DFT results

compound & symmetry & method & remark & formation energy [eV per atom] \\
\hline
ScInW$_2$O$_8$ & #164 & DFT-LDA & doubtful: it includes the strain energy of another functional's geometry & -2.52 \\
CsNaMgSe$_2$ & #119 & HSE & - & -1.30 \\
YPtAs & #186 & WC & - & -1.24 \\
Bi$_4$As$_2$Se$_3$S & #8 & HSE & doubtful: it includes the strain energy of another functional's geometry & -0.24 \\